| Compound | Method | Remark | Result |
|---|---|---|---|
| film of HfN(100) (Fm-3m) on NbC(100) (Fm-3m) | r²SCAN+rVV10 | - | interfacial work of separation 3.85 J/m^2; shortest nearest-neighbor distance across the interface 2.20 Å; ΔΦ (HfN relative to NbC) -1.54 eV |
| film of NiSb(10-10) (P6$_3$/mmc) on Cu(111) (Fm-3m), coincidence cell 3 | r²SCAN+rVV10 | - | interfacial work of separation 1.81 J/m^2; shortest nearest-neighbor distance across the interface 2.43 Å; ΔΦ (NiSb relative to Cu) -0.148 eV |
| film of CaZrO$_3$(010) (Pnma) on BaTe(100) (Fm-3m) | r²SCAN+rVV10 | - | interfacial work of separation 0.698 J/m^2; shortest nearest-neighbor distance across the interface 2.61 Å; potential step due to the interface dipole 0.187 eV |
| film of NaCl(100) (Fm-3m) on AgCl(100) (Fm-3m), coincidence cell 2 | r²SCAN+rVV10 | - | interfacial work of separation 0.321 J/m^2; shortest nearest-neighbor distance across the interface 2.94 Å; potential step due to the interface dipole -0.273 eV |
| P42/mnm ZnF2(110) on P42/mnm Bi2MgO6(110), fit 2 | r²SCAN+rVV10 | - | interfacial work of separation 1.83 J/m^2; shortest nearest-neighbor distance across the interface 1.93 Å; potential step due to the interface dipole 0.121 eV |
| two-layer MnSe$_2$ | r²SCAN+rVV10 | this method failed a lab check: work of separation | work of adhesion 0.304 J/m^2 |
| film of CaS(100) (Fm-3m) on Sr$_3$Ti$_2$O$_7$(001) (I4/mmm) | r²SCAN+rVV10 | - | interfacial work of separation 1.41 J/m^2; shortest nearest-neighbor distance across the interface 2.45 Å; potential step due to the interface dipole 2.05 eV |
| P4/nmm BiOI(001) on P-421m BaTe3(100), fit 2 | r²SCAN+rVV10 | - | interfacial work of separation 0.189 J/m^2; shortest nearest-neighbor distance across the interface 3.60 Å; potential step due to the interface dipole -0.125 eV |
| film of Ta$_3$N$_5$(110) (Cmcm) on ZnPtF$_6$(01-12) (R-3) | r²SCAN+rVV10 | - | interfacial work of separation 1.01 J/m^2; shortest nearest-neighbor distance across the interface 2.06 Å; potential step due to the interface dipole -2.15 eV |
| film of TaS$_2$(0001) (P6$_3$/mmc) on NdHg(100) (Pm-3m) | r²SCAN+rVV10 | - | interfacial work of separation 2.93 J/m^2; shortest nearest-neighbor distance across the interface 2.64 Å; ΔΦ (TaS$_2$ relative to NdHg) 2.95 eV |
| film of TiN(100) (Fm-3m) on SrS$_2$(001) (I4/mcm) | r²SCAN+rVV10 | this method failed a lab check: work of separation | interfacial work of separation 1.83 J/m^2 |
| film of Ti$_3$Al(0001) (P6$_3$/mmc) on SiGe(110) (F-43m) | r²SCAN+rVV10 | this method failed a lab check: work of separation | interfacial work of separation 3.23 J/m^2 |
| Fm-3m CaF2(110) on R-3 CaSnO3(01-12) | r²SCAN+rVV10 | - | interfacial work of separation 1.12 J/m^2; shortest nearest-neighbor distance across the interface 2.05 Å; potential step due to the interface dipole -0.844 eV |
| film of MgF$_2$(100) (P4$_2$/mnm) on Zn$_2$V$_2$O$_7$(111) (C2/m) | r²SCAN+rVV10 | - | interfacial work of separation 1.01 J/m^2; shortest nearest-neighbor distance across the interface 2.03 Å; potential step due to the interface dipole 0.523 eV |
| film of CaS(100) (Fm-3m) on NdOCl(001) (P4/nmm) | r²SCAN+rVV10 | - | interfacial work of separation 0.698 J/m^2; shortest nearest-neighbor distance across the interface 2.74 Å; potential step due to the interface dipole -0.527 eV |
| film of Y$_3$Ge$_5$(011) (Fdd2) on Cu(100) (Fm-3m) | r²SCAN+rVV10 | - | interfacial work of separation 2.32 J/m^2; shortest nearest-neighbor distance across the interface 2.34 Å; ΔΦ (Y$_3$Ge$_5$ relative to Cu) -0.154 eV |